the reaction Ir(MeCp)(cod)* + O* → Ir(cod)* + cyclo[C(CH3)(O)CHCHCHCH]* on Ir(211) (cod: 1,5-cyclooctadiene) was studied in harmonic transition-state theory on r²SCAN+rVV10//rev-vdW-DF2 (remark: the same calculation in rev-vdW-DF2 missed its lab check on barriers; an adsorbate's ring lies on the surface, and has nearly left its metal; the saddle is only one stage's, and another may be higher; a much lower path may exist; DFT didn't follow the whole path), where its log10 of the forward rate constant in s⁻¹ (200 °C, per site at unit coverages) equals -18.8, its log10 of the forward rate constant in s⁻¹ (300 °C, per site at unit coverages) equals -13.3 and its log10 of the forward rate constant in s⁻¹ (400 °C, per site at unit coverages) equals -9.4.

rs-AlN with 2.08 cation% Li and 4.17 cation% Si (cell and ions relaxed to zero stress, single Al$_{45}$Si$_2$LiN$_{48}$ SQS cell) was studied in r2SCAN meta-GGA (remark: the same calculation in r2SCAN+rVV10 missed its lab check), where its energy relative to the wurtzite phase equals 350.4 meV per formula unit.

Within r2SCAN meta-GGA, an O atom (bonded to 4 Zn; 2.87 Å from the defect) at interstitial H (charge -1; as H on metal; nearest metals Zn at 1.6 Å, In at 1.9 Å, Zn at 2.4 Å, Zn at 3.1 Å and Zn at 3.4 Å) in In-Zn-O in the amorphous phase (In:Zn at. ratio 1:3) (remark: not checked against measurements; a learned potential made the glass; usually not the lowest form at this charge; without the cell's charged background, about 0.2 eV higher per unit of positive charge; with the core hole its sign may differ) is found to have an initial-state O 1s binding-energy shift (relative to its element's mean in the defect-free film) of -0.65 eV and an initial-state O 1s binding-energy shift (relative to the same atom without the defect) of -0.06 eV.

wurtzite-type GaN with magnesium substituted on 12.5% and tin on 12.5% of the cation sites (cell and ions relaxed to zero stress, single Ga$_{36}$Mg$_6$Sn$_6$N$_{48}$ SQS cell) was studied in r2SCAN meta-GGA (remark: not checked against measurements), where its static permittivity perpendicular to c (at fixed strain) equals 10.14 and its static permittivity along c (at fixed strain) equals 11.45.

Within r2SCAN meta-GGA, a Zn atom (neighbours O at 1.88, 1.89 and 1.91 Å; nearest metal Ga at 3.20 Å; 2.55 Å from the defect) at an O vacancy (charge +2; the missing O was bonded to 1 Ga and 3 Zn; nearest metals Zn at 2.3 Å, Zn at 2.4 Å, Zn at 2.6 Å, Ga at 3.0 Å and Zn at 3.4 Å) in amorphous In-Ga-Zn oxide (In:Ga:Zn = 2:1:3) (remark: not checked against measurements; a learned potential made the glass; without the cell's charged background, about 0.2 eV higher per unit of positive charge; with the core hole its sign may differ) is found to have an initial-state Zn 1s binding-energy shift (relative to its element's mean in the defect-free film) of 1.01 eV and an initial-state Zn 1s binding-energy shift (relative to the same atom without the defect) of 1.09 eV.

Within ωB97M-V/C-PCM//B3LYP-D4, the wet-etch step in which H$_3$PO$_4$(aq) and H$_3$O⁺(aq) together cleave the B-O bond of BF$_2$-OSi(OH)$_3$ (model cluster for borosilicate glass) (explicit solvation by 3 extra waters, 1 molar etchant in preassociated form, associative channel) (remark: this method missed its lab check) is found to have a Gibbs energy of the product complex relative to the separated reactants (25 °C) of 6.7 kJ/mol.

A rhodium-for-silicon substitution (RhSi) in 4H-SiC (4H, Si(h) site, q = +1) was studied in r²SCAN + T-matrix (remark: not checked against measurements; the defect's scattering is probably a little low; a charged defect's resonance can depend on the cell's size), where its lowest resonant phonon-scattering frequency (sharp or broad, from the scattering phase shifts) equals 4.5 THz.

Within harmonic transition-state theory on rev-vdW-DF2, Al(CH$_3$)$_3$Cl* + Rh(PF$_3$)$_2$* → Rh(CH$_3$)(PF$_3$)$_2$* + Al(CH$_3$)$_2$Cl* on Rh(100) (remark: this method missed its lab check on barriers; a ligand is bound by another atom than usual; only an estimate, as no saddle converged) is found to have a log10 of the forward rate constant in s⁻¹ (200 °C, per site at unit coverages) of 7.2, a log10 of the forward rate constant in s⁻¹ (300 °C, per site at unit coverages) of 8.2 and a log10 of the forward rate constant in s⁻¹ (400 °C, per site at unit coverages) of 8.9.

Within r2SCAN meta-GGA, V migration by the interstitial mechanism in TiSi2 (Fddd) (axes a < b < c) (remark: not checked against measurements) is found to have a migration barrier (in all three dimensions) of 0.67 eV and a solution energy at the highest saddle (against bulk V) of 3.11 eV.

Within r2SCAN meta-GGA, the argon interstitial (Ar$_{\mathrm{i}}$) in TaN (P$\bar{6}$2m) (lowest-energy site, Ar coordinated by 4 Ta and 6 N) is found to have a Bader charge of Ar of -0.24 e and a Bader volume of Ar of 11.0 Å³.

tetragonal (P42/nmc) Hf$_{0.5}$Zr$_{0.5}$O$_2$:Er with Er at a cation-site fraction of 6.25% and compensating V_O at an O-site fraction of 1.56% (on a (001) polar-phase template at 0% epitaxial strain, in its own energetically favored orientation, one Hf$_{15}$Zr$_{15}$Er$_2$O$_{63}$ quasirandom configuration) was studied in r²SCAN+rVV10 (remark: the tetragonal cell is distorted, and is tetragonal only on average), where its effective coordination number of Er equals 7.5.

Within binary-encounter-Bethe (BEB) theory on G0W0 levels//ωB97X-D3(BJ), gaseous Mo(MeCp)(CO) (name: carbonyl(methylcyclopentadienyl)molybdenum) (remark: not checked against measurements; a ground state's spin is unsure) is found to have a total electron-impact ionization cross section at 50 eV of 25.2 Å², a total electron-impact ionization cross section at 70 eV of 26.2 Å², a total electron-impact ionization cross section at 100 eV of 25.3 Å², a total electron-impact ionization cross section at 200 eV of 19.9 Å², a total electron-impact ionization cross section at 500 eV of 11.6 Å² and a total electron-impact ionization cross section at 1000 eV of 7.04 Å².

Within optB88-vdW//rev-vdW-DF2, O2 adsorbed on Ru(10-15) precovered with 1.2 chd per nm² (1.69 nm² cell, chd: 1,3-cyclohexadiene) (remark: the same calculation in rev-vdW-DF2 missed its lab check on clean surfaces; an adsorbed state may be short-lived; it may split as it lands) is found to have an adsorption energy (negative if bound) of -2.71 eV.

Within HSE06 hybrid DFT, a pair made of the copper interstitial and a nitrogen-for-oxygen substitution (Cu$_{\mathrm{i}}$–N$_{\mathrm{O}}$) in α-Al$_2$O$_3$ (charge +2, spin 1, about C1 symmetry, nucleus: O with 1 Cu at 1.93 Å and 4 Al at 1.93 to 2.09 Å, 1.93 Å from the atom with the most spin, mean of 2 alike) is found to have an isotropic ¹⁷O hyperfine coupling a of -23.1 MHz, an axial ¹⁷O hyperfine coupling b (A∥ = a + 2b) of -12.5 MHz, a net spin on the atom (in its Voronoi cell) of 0.136 electrons, a net s spin on the atom (in its PAW sphere) of 0.006 electrons and a net p spin on the atom (in its PAW sphere) of 0.119 electrons.

A vanadium-for-silicon substitution in beta-Si$_3$N$_4$ (charge -1, spin 1, about Cs symmetry, nucleus: Si with 4 N at 1.67 to 1.75 Å, 3.07 Å from the atom with the most spin, mean of 2 alike) was studied in PBEsol on HSE06 geometries, where its net spin on the atom (in its Voronoi cell) equals 0.014 electrons.

the conversion of adsorbed CH$_3$NC(CH$_3$)NCH$_2$ and adsorbed oxygen into adsorbed CH$_3$NC(CH$_3$)NCH and adsorbed OH on Cu(111) was studied in harmonic transition-state theory on rev-vdW-DF2 (remark: this method missed its lab check on barriers), where its log10 of the forward rate constant in s⁻¹ (200 °C, per site at unit coverages) equals 6.1, its log10 of the forward rate constant in s⁻¹ (300 °C, per site at unit coverages) equals 7.4, its log10 of the forward rate constant in s⁻¹ (400 °C, per site at unit coverages) equals 8.3 and its log10 of the backward rate constant in s⁻¹ (300 °C, per site at unit coverages) equals 6.4.